We ran DFT (PBEsol) on a coherent epitaxial Co film on Al(110) (remark: the same calculation in r2SCAN+rVV10 missed its lab check on wetting) and found that its energy to add 2 monolayers together from the unstrained bulk metal, per cell with one atom in each is 1.08 eV.